Computed values

r²SCAN molecular dynamics predicts that one impact of a neutral 5 eV Cl atom on Br-passivated 2×1 Si(100) surface with each dimer atom capped by a single Br (impinging along the normal, aimed 0.1 Å from the highest Si, with the line 0.77 Å from an Br atom 2.1 Å over the top and 0.10 Å from an Si atom in the top level, surface at 0 K, depths below the host's highest atom (above it negative)) (remark: one trajectory, not a mean) has a potential energy change ΔV at 1.3 fs along the trajectory of -0.29 eV, a potential energy change ΔV at 13 fs along the trajectory of -0.35 eV, a potential energy change ΔV at 24.7 fs along the trajectory of -0.32 eV, a potential energy change ΔV at 36.7 fs along the trajectory of 0.91 eV, a potential energy change ΔV at 45.6 fs along the trajectory of 2.95 eV and a potential energy change ΔV at 57.5 fs along the trajectory of 1.08 eV.
r²SCAN molecular dynamics gives one impact of a neutral 25 eV Kr atom on HfO$_2$($\bar{1}$11) (monoclinic, fluorinated, 18.3 F/nm²) (impinging along the normal, aimed 0.1 Å from the highest Hf, with the line 0.54 Å from an F atom 1.8 Å over the top and 0.10 Å from an Hf atom in the top level, surface at 0 K, depths below the host's highest atom (above it negative)) (remark: one trajectory, not a mean) a potential energy change ΔV at 1.3 fs along the trajectory of -0.01 eV, a potential energy change ΔV at 9.8 fs along the trajectory of 0.13 eV, a potential energy change ΔV at 18.4 fs along the trajectory of 1.59 eV, a potential energy change ΔV at 29.1 fs along the trajectory of 6.60 eV, a potential energy change ΔV at 41.1 fs along the trajectory of 5.21 eV and a potential energy change ΔV at 56.6 fs along the trajectory of 8.49 eV.